First-principles data

MgS2 (No. 205); r2SCAN meta-GGA; volumetric mass density: 2.58 g cm⁻³; decomposition energy (negative if stable): 5 meV atom⁻¹; atomisation energy per atom: 3.65 eV per atom
Mn2O2(SeO4) (No. 5); r2SCAN meta-GGA; volumetric mass density: 4.57 g cm⁻³; decomposition energy (negative if stable): 193 meV atom⁻¹; atomisation energy per atom: 4.30 eV per atom
LuHfNi2P2 (P63/mmc); r2SCAN meta-GGA; volumetric mass density: 9.77 g cm⁻³; decomposition energy (negative if stable): -19 meV atom⁻¹; atomisation energy per atom: 5.71 eV per atom; density of states at the Fermi energy: 0.27 per eV per atom
ytterbium diiodide (No. 64); DFT (PBE); volumetric mass density: 5.03 g cm⁻³; atomisation energy per atom: 2.96 eV per atom [experiment: YbI2 (hexagonal, P-3m1): density 5.8 g/cm³]
Cs2AlF5 (P4/mmm); DFT (PBEsol); volumetric mass density: 3.93 g cm⁻³
MnNbBr6 (No. 162); r2SCAN+U+rVV10; volumetric mass density: 4.41 g cm⁻³; decomposition energy (negative if stable): 48 meV atom⁻¹
MnAg4O2 (No. 166); r2SCAN meta-GGA; volumetric mass density: 8.57 g cm⁻³; decomposition energy (negative if stable): 44 meV atom⁻¹; atomisation energy per atom: 3.73 eV per atom; density of states at the Fermi energy: 0.32 per eV per atom
FeAu3F6 (No. 162); r2SCAN+U; volumetric mass density: 8.00 g cm⁻³
defect stannite zinc indium selenide (No. 121); r2SCAN+rVV10; volumetric mass density: 5.39 g cm⁻³; decomposition energy (negative if stable): -18 meV atom⁻¹; atomisation energy per atom: 3.28 eV per atom [experiment: ZnIn2Se4 (defect chalcopyrite, I-4): density 5.44 g/cm³]
SiN2H2 (No. 122); r2SCAN meta-GGA; volumetric mass density: 2.09 g cm⁻³; atomisation energy per atom: 4.57 eV per atom
CrB2O6 (No. 121); r2SCAN meta-GGA; volumetric mass density: 2.15 g cm⁻³; atomisation energy per atom: 5.71 eV per atom
lead chloroiodide (No. 216); r2SCAN+rVV10; volumetric mass density: 5.95 g cm⁻³; decomposition energy (negative if stable): 126 meV atom⁻¹; atomisation energy per atom: 2.93 eV per atom